DFT results

c-boron nitride, C atom occupying a N lattice site next to a Be atom occupying a B lattice site, charge -1, spin 1/2, about C3v symmetry, nucleus: Be with 3 N at 1.63 Å and 1 C at 1.82 Å, part of the defect, 1.82 Å from the atom with the most spin | r2SCAN on HSE06 geometries | isotropic ⁹Be hyperfine coupling a: -14.4 MHz | axial ⁹Be hyperfine coupling b (A∥ = a + 2b): -4.44 MHz | quadrupole coupling eQVzz/h of ⁹Be: 1.12 MHz | net spin on the atom (in its Voronoi cell): 0.139 electrons
aluminium nitride, C atom occupying a N lattice site next to a Be atom occupying an Al lattice site, charge +1, spin 1/2, about Cs symmetry, nucleus: Be with 3 N at 1.68 to 1.71 Å and 1 C at 1.85 Å, part of the defect, 1.85 Å from the atom with the most spin | r2SCAN on HSE06 geometries (remark: this charge is never the stable one) | isotropic ⁹Be hyperfine coupling a: 2.15 MHz | axial ⁹Be hyperfine coupling b (A∥ = a + 2b): -0.63 MHz | quadrupole coupling eQVzz/h of ⁹Be: 1.07 MHz | net spin on the atom (in its Voronoi cell): -0.005 electrons